At the MACE-MPA-0 (machine-learned potential) level, Ni2Zr2Ge3 [Cmcm] shows a lowest optical phonon at the zone centre (negative if imaginary) of 50.08 cm⁻¹.